Q: What does vdW-DF-cx give for a (11-20) slab of Sr2RhGa (#160) (film thickness 8.6 Å)?
A: The work function is 2.1 eV.

Q: What does r2SCAN+SOC give for the (001) surface of AuAlS2 (C2/c) (11.7 Å film)?
A: The surface energy is 0.4 J/m².

Q: What does vdW-DF2 give for YZn2Ga2 (#129)?
A: The density of states within about 0.4 eV of the Fermi level is 0.268 states/eV per atom.

Task: estimate the DFT (LDA) result for a substitutional Bi impurity at the Te site (next to 1 Ag and 3 Mn) in NaAgMnTe2 (#156) (1/12 substitution) (remark: not the ground state).
Answer: net spin moment of the cell 29 μB and largest spin moment on one atom 4.085 μB

Task: estimate the DFT (LDA) result for a (100) slab of LaTiAlGe2 (#119) (film thickness 6.1 Å).
Answer: density of states within about 0.2 eV of the Fermi level 0.900 states/eV per atom

Q: What does vdW-DF3-opt1 give for CuZnCdInS4 (#82)?
A: The hole mass (harmonic mean over directions) is 0.295 m_e and the energy of mixing from CuCd2InS4 and CuZn2InS4 in the I-42m structure is -0.209 meV/atom.

Task: estimate the DFT (LDA) result for a substitutional Bi impurity at the Mg site in MgCuSnS4 (#74) (1/4 substitution) (remark: doubtful: it includes the strain energy of another functional's geometry).
Answer: substitution energy 1.6 eV

In the lab, MnS (Fm-3m) shows a C11 of 143 GPa (NaCl structure) and a C12 of 74 GPa (NaCl structure).
Task: estimate the DFT (r2SCAN) result for alpha-MnS (#225).
Answer: density of states within about 0.4 eV of the Fermi level 0.154 states/eV per atom, spin polarisation near the Fermi level 56.02 %, shear modulus (Hill average) 45.36 GPa, Young's modulus (Hill average) 113.5 GPa, elastic constant C11 131.5 GPa and elastic constant C12 48.15 GPa